Calculated properties

We ran r²SCAN on a Ga atom (bonded to 4 O; 3.61 Å from the defect) at an O vacancy (charge 0; the missing O was bonded to 3 In; nearest metals In at 1.7 Å, In at 2.1 Å, In at 2.4 Å, Ga at 2.9 Å and Ga at 3.5 Å) in non-crystalline InGaZnO4 formed by cooling at 3 kelvin per picosecond (remark: such values missed their lab check; a learned potential made the glass) and found that its quadrupole coupling C_Q of ⁷¹Ga is 12.1 MHz and its field-gradient asymmetry η is 0.22.

When a Ga atom (bonded to 4 O; 3.36 Å from the defect) at interstitial H (charge -1; as H on metal; nearest metals Zn at 1.7 Å, Zn at 1.8 Å, Zn at 2.6 Å, Zn at 3.3 Å and Zn at 3.3 Å) in amorphous GaZnO_x (Ga/Zn = 1/5) is calculated with LAK on r²SCAN geometries (remark: such values missed their lab check; a learned potential made the glass; usually not the lowest form at this charge), the quadrupole coupling C_Q of ⁷¹Ga is 9.7 MHz.

We ran LAK on r²SCAN geometries on a Ga atom (bonded to 4 O; 3.19 Å from the defect) at an O vacancy (charge +2; the missing O was bonded to 1 Ga and 3 Zn; nearest metals Zn at 1.8 Å, Zn at 2.3 Å, Zn at 2.3 Å, Ga at 2.3 Å and Ga at 3.2 Å) in amorphous In-Ga-Zn oxide (In:Ga:Zn = 1:1:4) (remark: such values missed their lab check; a learned potential made the glass; includes a lasting rearrangement of the glass) and found that its quadrupole coupling C_Q of ⁷¹Ga is 12.1 MHz.

When a Ga atom (bonded to 5 O at 1.87 to 1.97 Å) in amorphous InGaO_x (In/Ga = 1/5) (defect-free, melt-quenched sample 1) is calculated with HSE06 on r²SCAN geometries (remark: such values missed their lab check; a learned potential made the glass), the quadrupole coupling C_Q of ⁷¹Ga is 10.9 MHz.